Relaxed structures from a DFT study of interstitial H in amorphous Ga-Zn oxide (Ga:Zn = 2:1)

They can include metastable forms and reference structures, such as a clean host or a free molecule. Learned potentials proposed many of the starting structures, and made any amorphous part.

A periodic cell (Ga48HO96Zn24, charge -1), relaxed in r2SCAN:
169
Lattice="12.7882 0 0 0 12.7882 0 0 0 12.7882" pbc="T T T"
O 8.913 6.32 0.097
Ga 2.34 7.675 0.148
O 8.484 10.592 0.09
O 12.467 1.538 0.157
Ga 5.656 3.463 0.197
O 5.986 5.328 0.328
O 0.982 6.426 0.457
O 7.067 2.344 0.596
Zn 7.143 6.969 0.589
Zn 5.139 9.092 0.55
O 11.157 11.931 0.639
O 3.729 0.72 0.791
Ga 0.045 12.719 0.98
O 4.082 7.496 1.088
Ga 11.965 3.136 1.182
Zn 1.911 4.739 1.16
O 1.547 9.007 1.255
O 10.91 9.09 1.25
Ga 4.322 11.833 1.342
O 7.997 0.07 1.407
Zn 12.539 8.007 1.434
O 5.789 10.717 1.542
Zn 9.964 0.313 1.621
Ga 7.563 11.055 1.609
Ga 9.614 5.821 1.695
O 4.968 3.302 1.942
O 10.884 4.551 1.924
O 10.516 2.096 1.98
O 0.827 3.41 1.987
Ga 6.998 1.414 2.218
Ga 3.978 1.791 2.3
O 7.438 7.857 2.307
O 8.269 4.709 2.388
Zn 9.319 8.802 2.428
Zn 6.382 4.576 2.542
O 5.412 0.597 2.72
O 2.59 5.709 2.738
Ga 9.502 3.363 2.847
Ga 4.014 6.845 2.836
Zn 2.456 9.513 2.847
O 3.221 11.44 2.762
O 0.408 12.635 2.792
O 9.958 7.065 3
O 8.385 10.366 3.098
O 0.132 7.369 3.34
O 5.507 5.997 3.416
O 7.925 2.336 3.498
O 10.244 12.441 3.473
O 2.76 1.913 3.639
O 3.872 8.519 3.618
Zn 0.957 3.004 3.836
Ga 1.866 12.056 3.839
Ga 6.884 7.181 3.901
Ga 1.35 6.127 4.023
Ga 11.869 0.08 4.116
Ga 11.302 7.383 4.193
O 1.326 10.303 4.176
Ga 8.914 11.559 4.394
Zn 5.551 12.432 4.397
O 12.322 1.81 4.519
O 10.968 9.166 4.63
O 7.487 12.735 4.601
O 9.825 3.617 4.727
O 0.442 4.702 4.753
O 7.725 6.011 5.09
Ga 12.625 9.95 5.117
Ga 8.205 1.545 5.175
Ga 4.558 9.031 5.233
O 2.538 6.621 5.347
O 5.177 10.796 5.266
Ga 9.323 5.27 5.442
O 6.05 7.96 5.376
O 1.976 0.134 5.487
Ga 3.124 1.635 5.466
O 10.963 6.133 5.485
O 4.878 1.093 5.644
Ga 11.047 2.465 5.619
O 12.255 11.752 5.561
O 9.83 1.107 5.955
O 9.315 11.136 6.105
O 2.575 3.141 6.296
Zn 3.059 5.003 6.26
Ga 12.409 5.142 6.414
O 0.113 8.694 6.427
Zn 10.144 9.417 6.421
Zn 6.292 6.297 6.516
O 7.414 2.406 6.663
O 3.521 9.003 6.775
O 11.756 3.438 6.956
Zn 1.89 7.528 6.954
Ga 5.527 11.148 7.032
Ga 0.797 12.677 7.022
Ga 5.925 1.357 7.14
O 4.862 5.138 7.106
Ga 10.364 12.331 7.213
O 9.021 5.019 7.28
O 1.206 5.482 7.448
O 9.237 8.013 7.385
O 11.94 0.702 7.483
O 6.638 12.485 7.566
O 6.185 9.638 7.798
O 3.904 11.64 7.797
O 11.051 10.598 7.907
O 1.102 11.048 7.863
Ga 8.415 3.416 7.963
O 11.618 6.023 8.004
O 1.962 1.006 8.105
Ga 12.678 9.529 8.081
Ga 2.746 10.16 8.082
Zn 1.985 2.997 8.168
Ga 9.892 6.453 8.235
Ga 7.693 8.671 8.176
Zn 4.868 8.293 8.347
O 6.672 7.123 8.361
O 4.832 1.704 8.56
Ga 11.765 2.278 8.56
O 1.519 8.671 8.616
O 3.501 6.976 8.694
Ga 3.536 0.376 8.799
O 9.839 2.547 8.789
O 9.384 12.49 8.823
Ga 4.345 5.349 8.864
Ga 0.197 5.35 9.092
O 7.2 3.807 9.231
O 0.343 3.433 9.282
O 11.527 8.65 9.345
Zn 7.429 11.885 9.283
O 3.161 4.032 9.373
O 8.384 9.922 9.405
Ga 10.265 10.041 9.607
Zn 7.194 5.708 9.713
O 3.753 9.587 9.661
Ga 9.234 1.191 9.898
O 9.074 6.365 9.904
Zn 6.075 2.395 9.95
Ga 2.472 7.839 10.035
O 11.952 1.348 10.219
O 7.372 0.957 10.29
O 1.069 6.43 10.349
H 11.756 5.241 10.377
O 5.379 5.54 10.405
O 3.672 12.475 10.499
Ga 4.521 10.844 10.807
O 6.368 10.924 10.776
Zn 12.549 8.31 10.857
Ga 3.267 3.467 11.102
O 11.027 10.901 11.054
O 2.014 2.168 11.281
Ga 0.191 2.459 11.261
O 1.463 8.83 11.446
O 9.442 8.864 11.408
Ga 7.656 9.646 11.414
Zn 11.26 0.009 11.469
O 4.946 2.751 11.474
Ga 9.782 7.074 11.47
O 3.529 7.393 11.514
O 9.633 1.041 11.671
Ga 12.729 5.725 11.775
Zn 2.653 0.499 11.963
Ga 4.596 6.013 12.042
O 11.53 7.129 12.056
Zn 7.828 0.981 12.25
O 6.522 8.371 12.162
O 12.545 3.966 12.289
O 3.276 4.692 12.487
Zn 1.843 10.342 12.55
O 3.88 10.587 12.601
O 1.259 12.084 12.592
Ga 10.371 10.235 12.701

A periodic cell (Ga48HO96Zn24, charge -1), relaxed in HSE06:
169
Lattice="12.7882 0 0 0 12.7882 0 0 0 12.7882" pbc="T T T"
O 8.907 6.322 0.099
Ga 2.335 7.674 0.149
O 8.481 10.591 0.096
O 12.467 1.533 0.155
Ga 5.661 3.471 0.204
O 5.967 5.334 0.31
O 0.98 6.425 0.447
Zn 5.137 9.099 0.542
O 7.065 2.35 0.603
Zn 7.133 6.966 0.588
O 11.161 11.935 0.642
O 3.74 0.717 0.8
Ga 0.046 12.719 0.983
O 4.057 7.534 1.105
Ga 11.954 3.134 1.173
Zn 1.904 4.75 1.166
O 10.909 9.096 1.237
O 1.544 9.009 1.253
Ga 4.316 11.829 1.342
O 8 0.073 1.406
Zn 12.545 8.03 1.452
O 5.79 10.731 1.536
Zn 9.969 0.309 1.637
Ga 7.562 11.063 1.608
Ga 9.597 5.817 1.697
O 4.976 3.296 1.944
O 10.86 4.543 1.903
O 10.512 2.099 1.977
O 0.808 3.42 1.979
Ga 7.003 1.412 2.217
Ga 3.989 1.786 2.306
O 7.445 7.848 2.313
O 8.26 4.703 2.392
Zn 9.316 8.8 2.415
Zn 6.375 4.555 2.585
O 5.421 0.604 2.729
O 2.586 5.721 2.743
Ga 9.5 3.364 2.841
Ga 4.009 6.856 2.835
Zn 2.463 9.515 2.845
O 3.216 11.444 2.762
O 0.409 12.639 2.793
O 9.967 7.066 2.986
O 8.393 10.375 3.09
O 0.124 7.361 3.348
O 5.503 6.007 3.404
O 7.925 2.331 3.498
O 10.254 12.441 3.484
O 2.772 1.937 3.637
O 3.859 8.513 3.643
Zn 0.945 3.008 3.823
Ga 1.857 12.044 3.841
Ga 6.883 7.176 3.9
Ga 1.347 6.13 4.028
Ga 11.877 0.079 4.121
Ga 11.294 7.374 4.193
O 1.314 10.298 4.16
Ga 8.921 11.559 4.393
Zn 5.563 12.436 4.409
O 12.316 1.81 4.517
O 10.981 9.151 4.649
O 7.498 12.734 4.604
O 9.823 3.618 4.719
O 0.445 4.706 4.758
O 7.726 6.007 5.084
Ga 12.63 9.946 5.122
Ga 8.208 1.543 5.174
Ga 4.566 9.03 5.241
O 5.18 10.793 5.274
Ga 9.32 5.263 5.442
O 2.523 6.618 5.355
O 6.053 7.957 5.368
O 1.977 0.138 5.475
Ga 3.123 1.638 5.457
O 10.958 6.123 5.481
O 4.873 1.092 5.648
Ga 11.043 2.468 5.611
O 12.277 11.75 5.554
O 9.831 1.114 5.954
O 9.334 11.143 6.098
Zn 3.06 5 6.249
O 2.584 3.137 6.296
Ga 12.405 5.136 6.416
O 0.128 8.715 6.443
Zn 10.148 9.421 6.434
Zn 6.295 6.302 6.516
O 7.413 2.394 6.661
O 3.536 9.004 6.785
O 11.75 3.435 6.948
Zn 1.882 7.529 6.963
Ga 5.526 11.137 7.037
Ga 0.804 12.676 7.021
Ga 5.924 1.348 7.136
O 4.856 5.148 7.105
Ga 10.364 12.336 7.218
O 9.012 5.014 7.276
O 9.237 8.012 7.394
O 11.944 0.699 7.479
O 1.189 5.49 7.45
O 6.629 12.479 7.564
O 6.198 9.634 7.794
O 3.911 11.631 7.806
O 11.053 10.609 7.909
O 1.116 11.055 7.869
Ga 8.414 3.409 7.956
O 11.602 6.012 8.004
O 1.973 0.998 8.097
Ga 12.69 9.552 8.089
Ga 2.754 10.154 8.089
Zn 1.987 2.99 8.166
Ga 9.882 6.444 8.234
Ga 7.699 8.669 8.186
O 6.675 7.127 8.362
Zn 4.872 8.297 8.361
O 4.84 1.688 8.56
Ga 11.764 2.276 8.556
O 1.529 8.684 8.628
O 3.5 6.977 8.706
Ga 3.541 0.369 8.796
O 9.837 2.543 8.778
O 9.38 12.5 8.819
Ga 4.333 5.347 8.857
Ga 0.184 5.344 9.089
O 7.207 3.797 9.226
O 0.341 3.428 9.267
O 11.547 8.686 9.35
Zn 7.433 11.889 9.282
O 3.166 4.023 9.376
O 8.395 9.916 9.41
Ga 10.272 10.053 9.607
Zn 7.196 5.697 9.702
O 3.764 9.588 9.668
Ga 9.231 1.199 9.892
O 9.075 6.366 9.905
Zn 6.074 2.391 9.952
Ga 2.478 7.84 10.042
O 11.955 1.352 10.213
O 7.379 0.96 10.293
O 1.049 6.439 10.344
H 11.751 5.221 10.37
O 5.375 5.532 10.384
O 3.674 12.474 10.495
Zn 12.57 8.258 10.835
Ga 4.529 10.851 10.805
O 6.372 10.918 10.77
Ga 3.268 3.455 11.101
O 10.995 10.922 11.058
O 2.012 2.165 11.283
Ga 0.19 2.452 11.26
O 9.436 8.862 11.416
Ga 7.66 9.649 11.42
Zn 11.252 0.025 11.479
O 4.952 2.765 11.481
Ga 9.773 7.074 11.473
O 3.527 7.376 11.522
O 1.473 8.821 11.45
O 9.637 1.074 11.659
Ga 12.724 5.713 11.778
Zn 2.656 0.496 11.969
Ga 4.586 5.986 12.01
O 11.522 7.109 12.035
O 6.526 8.38 12.167
Zn 7.842 1.005 12.251
O 12.532 3.957 12.279
O 3.267 4.684 12.477
Zn 1.846 10.339 12.545
O 3.884 10.597 12.597
O 1.265 12.082 12.609
Ga 10.365 10.241 12.697
